cadmium telluride [F-43m, cubic], under uniaxial strain perpendicular to (110), in-plane lattice parameters fixed; r²SCAN (remark: not checked against measurements; approximate; only a few wavevectors were tested); true stress at the first instability (by a soft phonon): 6.47 GPa; engineering tensile strain at the first instability: 16.1 %
titanium diboride [P6/mmm, hexagonal], AlB2 prototype, [2-1-10] tensile loading, all other stresses zero; r²SCAN (remark: not checked against measurements; approximate; only a few wavevectors were tested); true stress at the first instability (an elastic one): 68.9 GPa; engineering tensile strain at the first instability: 17.7 %